crystal & symmetry & case & method & theoretical VBM–CBM gap [eV] \\
\hline
HgZnSTe & R3m & +0.5% uniaxial strain along [11-20] & PBE & 0.0 \\